When Pca2_1 ZrO<sub>2</sub>:(La,Ga) with 6.25% La and 6.25% Ga on the cation sublattice and 3.12% charge-compensating V_O on the O sublattice (σ = 0, single SQS configuration, Zr<sub>28</sub>La<sub>2</sub>Ga<sub>2</sub>O<sub>62</sub>) is calculated with r²SCAN+rVV10 (remark: the polar phase is strongly distorted), the mean Born effective charge of La is 4.24 e, the mean Born effective charge of Zr is 5.31 e, the mean Born effective charge of Ga is 3.47 e and the mean Born effective charge of O is -2.65 e.
We ran B2GP-PLYP-D3(BJ)//ωB97X-D3(BJ) on the gas-phase dissociative electron attachment e⁻ + Cu(acac)(OH2) → Cu(OH2)⁻ (as loosely held pieces) + acac (acac: acetylacetonato) (remark: not checked against measurements) and found that its thermochemical threshold energy at 0 K is 2.73 eV.
When the removal of one surface atom as ZrF4(g) on rearranged form of fluorinated monoclinic ZrO2(-111), with F, after replacing 0.8 O per nm² by 2 F each (1.33 nm² cell) is calculated with r²SCAN+rVV10 (remark: not checked against measurements; a rebuilt layer, which a real surface needn't reach; an upper bound), the removal energy (at the easiest site found, with any ligands taken from the surface) is 3.01 eV.
We ran optB88-vdW on rev-vdW-DF2 geometries on an ordered monolayer of the thiol C6H6S (R-SH → RS* + H*, R = phenyl, H* on a surface anion) on bare m-HfO<sub>2</sub>(-111) surface (4.58 molecules/nm², 2 per cell) (remark: this kind of calculation missed its lab check; such changes were mostly too negative; protons moved, so the layer isn't quite the equation's product) and found that its change in work function on coating (the step in the vacuum level, with no band bending) is -1.14 eV.
When the etch step (*Si)CF3 → *SiF + CF2(g) (CF2 leaving; once the site has reacted with 2 F2; C in place of the reacting Si atom) on silicon (100) surface in the 2×1 reconstruction with one fluorine atom at each end of every dimer (supercell cross-section 1.18 nm²) is calculated with r²SCAN+rVV10 (remark: other bonds change too; the saddle covers only part of the step), the zero-point correction to the activation barrier is -0.05 eV.
When the gas-phase reaction SnCl2(SMe2) → SnCl2 + Me2S is calculated with PBE0-D3(BJ), the Sn-S distance to the leaving ligand in the reactant is 2.772 Å, the total Wiberg-Mayer bond order to the leaving ligand is 0.49, the relaxed force constant of the bond that breaks is 49 N/m, the Bader charge on the leaving ligand in the reactant is 0.16 e and the electronic dissociation energy to unrelaxed fragments is 99 kJ/mol.
When an O atom (in C2H8GaHfO3; bonded to Ga and Hf; accepting an H bond from O) of the adsorbed product of the step Hf-O-H* + GaMe3 → Hf-O-GaMe2* + CH4 (earlier: HfCl4 binds at O-H and loses Cl as HCl, then H2O replaces the grafted group's Cl with OH, releasing HCl (three times)) on α-cristobalite SiO<sub>2</sub>(101) with 4.9 Q³ silanols/nm² (areal coverage of 0.61 per square nanometer) is calculated with PBEsol ΔSCF on r²SCAN+rVV10 geometries (remark: not checked against measurements; the product may have lower forms), the core-level O 1s binding-energy shift (relative to O bonded to 2 H in gaseous H2O) is -3.99 eV.
When a freestanding (100)-oriented antipolar Pbca Hf<sub>0.5</sub>Zr<sub>0.5</sub>O<sub>2</sub> thin film with a thickness of 5 cation layers (indices based on a 10.0 × 5.2 × 5.1 Å unit cell, layered Hf/Zr ordering, bare surfaces) is calculated with r²SCAN on r²SCAN+rVV10 geometries (remark: not checked against measurements), the surface energy (mean of both faces) is 2.06 J/m², the energy relative to the bulk monoclinic (P21/c) phase is 723.3 meV per cation, the energy of the crystal that it was cut from relative to the bulk monoclinic (P21/c) phase is 40.9 meV per cation and the magnitude of the difference between its faces' vacuum levels is 0.30 eV.
When the band of the N-H stretch of weakly hydrogen-bonded NH bonded to three Al (6 modes per cell) on AlN(10-10), with one NH2 on each top Al and one H on each top N (0.9 nm² cell) is calculated with r²SCAN+rVV10 (remark: rough for a hydrogen-bonded group), the anharmonic wavenumber (Morse estimate) is 3123 cm-1.
When the reaction 1/2 [RhCl(PF3)2]2(g) → Rh(s) + 2 PF3(g) + 1/2 Cl2(g) is calculated with CCSD(T) with measured sublimation enthalpies, the reaction enthalpy at 298 K is 1.91 eV.
We ran ωB97M-V//ωB97X-D3(BJ) on the gas-phase ion-pair formation e⁻ + Ni(dmamp)2 → Ni(dmamp)⁻ + dmamp⁺ (rearranged) + e⁻ (dmamp: 1-dimethylamino-2-methyl-2-propoxo) (remark: not checked against measurements; a ground state's spin is unsure) and found that its thermochemical threshold energy at 0 K is 8.94 eV.
We ran DFT-r2SCAN on an O atom (bonded to 1 In and 3 Zn; 2.42 Å from the defect) at interstitial H (charge -1; as H on metal; nearest metals In at 1.9 Å, In at 2.0 Å, Zn at 2.2 Å, Ga at 3.2 Å and Zn at 3.3 Å) in a-InGaZnO<sub>4</sub> at a low density of 5.53 g/cm³ (remark: such values missed their lab check; a learned potential made the glass; usually not the lowest form at this charge) and found that its quadrupole coupling C_Q of ¹⁷O is 3.30 MHz and its field-gradient asymmetry η is 0.43.